Computed values

Within PW6B95-D3(BJ)//ωB97X-D3(BJ), the gas-phase reaction Ru(C2H5)Cp(CO)2 + SiCl(OSiH3)3 → RuCpCl(CO)2 + Si(OSiH3)3(CH2CH3) (second reactant: a molecular model of a chloride; surface modeled: silica) (remark: not checked against measurements) is found to have a 298 K reaction enthalpy of -4.4 kJ mol⁻¹.

Within PBE0-D3(BJ), the gas-phase reaction cyclo[C(C(CH2)(CH3))CHCHC(CH3)CHCH] → cyclo[C(C(CH2)2)CHCHC(CH3)CHCH] + H is found to have a ΔH_298K of reaction of 352.4 kJ mol⁻¹ and a ΔS at 298 K and 1 bar of 110 J/(mol K).

the reaction Zn(CH3)2(g) + SiH4(g) → Zn(SiH3)(CH3)(g) + CH4(g) was studied in PBE0-D3(BJ)//ωB97X-D3(BJ) (remark: not checked against measurements), where its 298 K reaction enthalpy equals -44.3 kJ mol⁻¹.

Within ωB97M(2)//PBE0-D3(BJ), the gas-phase reaction Al(CH3O)I2 → AlHI2 + HCHO (remark: not checked against measurements) is found to have a ΔH_298K of reaction of 213.4 kJ mol⁻¹.

the gas-phase reaction Ti(OtBu)4 + H2 → TiH(OtBu)3 + tBuOH was studied in PBE0-D3(BJ) (remark: not checked against measurements), where its ΔH_298K for the reaction equals 141.1 kJ mol⁻¹ and its reaction entropy change at 298 K, 1 bar equals 58 J/(mol K).

the gas-phase conversion of (C5H5)Ni(allyl) to (C5H5)NiH by BH3 with release of BH2CH2CHCH2 was studied in ωB97M-V//ωB97X-D3(BJ) (remark: not checked against measurements), where its 298 K reaction enthalpy equals 72.7 kJ mol⁻¹, its reaction Gibbs free energy (T = 100 °C, p = 1 bar) equals 49.7 kJ mol⁻¹, its reaction Gibbs free energy (T = 200 °C, p = 1 bar) equals 43.5 kJ mol⁻¹, its reaction Gibbs free energy (T = 300 °C, p = 1 bar) equals 37.3 kJ mol⁻¹ and its reaction Gibbs free energy (T = 400 °C, p = 1 bar) equals 31.1 kJ mol⁻¹.

Within rev-vdW-DF2//PBE0-D3(BJ), the gas-phase reaction Al(CH3CH(CH2)CH3)2(Me-amd) → Al(CH3CH(CH2)CH2)(Me-amd) + CH3CH(CH3)CH3 (Me-amd: N,N'-dimethylacetamidinate) (remark: not checked against measurements) is found to have a ΔH_298K of reaction of 85.2 kJ mol⁻¹.

the gas-phase oxidative addition Pt(CH3)2(CO)2 + H2 → PtH2(CH3)2(CO)2 was studied in CCSD(T)//ωB97X-D3(BJ) (remark: the same calculation in ωB97M-V missed its lab check on transition metals' reaction enthalpies), where its 298 K reaction enthalpy equals 60.3 kJ mol⁻¹.

the gas-phase abstraction Mo(PhEt)2 + H → Mo(cyclo[C(CH2CH2)CHCHCHCHCH])(PhEt) + H2 (PhEt: ethylbenzene) was studied in r²SCAN-D4//ωB97X-D3(BJ) (remark: the same calculation in ωB97M-V missed its lab check on transition metals' reaction enthalpies), where its 298 K reaction enthalpy equals -25.8 kJ mol⁻¹.

the gas-phase reaction Y(NHMe)3 → YH(NHMe)2 + HN=CH2 was studied in r²SCAN-D4//PBE0-D3(BJ) (remark: not checked against measurements), where its ΔH_298K for the reaction equals 210.1 kJ mol⁻¹.

Within ωB97M-V//ωB97X-D3(BJ), the gas-phase oxidative addition Rh(Me-amd)(CO)2 + NH3 → RhH(Me-amd)(NH2)(CO)2 (Me-amd: N,N'-dimethylacetamidinate) (remark: this method missed its lab check on transition metals' reaction enthalpies; a species has a lower, rearranged form) is found to have a 298 K reaction enthalpy of 106.8 kJ mol⁻¹, a reaction Gibbs free energy (T = 100 °C, p = 1 bar) of 166.0 kJ mol⁻¹, a reaction Gibbs free energy (T = 200 °C, p = 1 bar) of 181.7 kJ mol⁻¹, a reaction Gibbs free energy (T = 300 °C, p = 1 bar) of 197.1 kJ mol⁻¹ and a reaction Gibbs free energy (T = 400 °C, p = 1 bar) of 212.3 kJ mol⁻¹.

the gas-phase reaction ZrCpCl3 → ZrCl3 + Cp was studied in rev-vdW-DF2//PBE0-D3(BJ) (remark: not checked against measurements), where its ΔH_298K of reaction equals 403.4 kJ mol⁻¹.

Within ωB97M-V//ωB97X-D3(BJ), the reaction Ga(CH3)3(g) + SiH4(g) → Ga(SiH3)(CH3)2(g) + CH4(g) (remark: not checked against measurements) is found to have a 298 K reaction enthalpy of -22.0 kJ mol⁻¹, a reaction Gibbs free energy (T = 100 °C, p = 1 bar) of -26.7 kJ mol⁻¹, a reaction Gibbs free energy (T = 200 °C, p = 1 bar) of -27.9 kJ mol⁻¹, a reaction Gibbs free energy (T = 300 °C, p = 1 bar) of -29.0 kJ mol⁻¹ and a reaction Gibbs free energy (T = 400 °C, p = 1 bar) of -30.0 kJ mol⁻¹.

Within ωB97M(2)//PBE0-D3(BJ), the gas-phase reaction Mo(EtCp)2H2 → Mo(EtCp)2 + H2 (remark: not checked against measurements) is found to have a ΔH_298K for the reaction of 135.9 kJ mol⁻¹.

Within PW6B95-D3(BJ)//ωB97X-D3(BJ), the gas-phase ligand exchange Ru(EtCp)(dmpd) + Al(CH3)3 → Ru(EtCp)(CH3) + Al(dmpd)(CH3)2 (dmpd: 2,4-dimethylpentadienyl) (remark: not checked against measurements) is found to have a 298 K reaction enthalpy of 261.6 kJ mol⁻¹.

the gas-phase reaction SnF4 + NH3 → SnF3(NH2) + HF was studied in PBE0-D3(BJ) (remark: not checked against measurements), where its ΔH_298K for the reaction equals 18.7 kJ mol⁻¹ and its reaction entropy change at 298 K, 1 bar equals 21 J/(mol K).

Within ωB97M(2)//PBE0-D3(BJ), the gas-phase reaction MoCpMe(CO)3 + H2 → MoHMe(CO)3 + CpH (remark: not checked against measurements) is found to have a ΔH_298K for the reaction of 278.0 kJ mol⁻¹.

the gas-phase reaction BMe3 + HF → BMe2F + CH4 was studied in r²SCAN-D4//PBE0-D3(BJ), where its ΔH_298K for the reaction equals -154.3 kJ mol⁻¹.

the homogeneous gas reaction MoF6 + SiCl2 → Mo(SiCl2F)F5 (bond insertion) was studied in PW6B95-D3(BJ)//ωB97X-D3(BJ) (remark: the same calculation in ωB97M-V missed its lab check on transition metals' reaction enthalpies; a species has a lower, rearranged form), where its 298 K reaction enthalpy equals -189.7 kJ mol⁻¹.

Within PBE0-D3(BJ), the gas-phase reaction vtms → CH3CHCH2 + Si(CH3)2 (vtms: vinyltrimethylsilane, SiC5H12) (remark: not checked against measurements) is found to have a ΔH_298K of reaction of 266.0 kJ mol⁻¹ and a ΔS at 298 K and 1 bar of 172 J/(mol K).

Within rev-vdW-DF2//PBE0-D3(BJ), the gas-phase reaction MoOI4 → MoOI3 + I (remark: not checked against measurements) is found to have a ΔH_298K of reaction of 107.7 kJ mol⁻¹.

Within r²SCAN-D4//PBE0-D3(BJ), the gas-phase reaction SiHCl3 + H2O → SiHCl2(OH) + HCl is found to have a ΔH_298K for the reaction of -18.3 kJ mol⁻¹.

Within ωB97M-V//PBE0-D3(BJ), the gas-phase reaction Sn(NEtMe)4 → SnH(NEtMe)3 + MeN=CHMe (remark: not checked against measurements) is found to have a ΔH_298K for the reaction of 80.0 kJ mol⁻¹, a reaction Gibbs free energy at 298 K and 1 bar of 25 kJ mol⁻¹, a reaction Gibbs free energy at 500 K and 1 bar of -15 kJ mol⁻¹ and a reaction Gibbs free energy at 700 K and 1 bar of -55 kJ mol⁻¹.

Within r²SCAN-D4//ωB97X-D3(BJ), the bimolecular gas-phase addition step HCl + MoOF4 → Mo(OH)ClF4 (remark: not checked against measurements) is found to have a 298 K reaction enthalpy of 34.8 kJ mol⁻¹.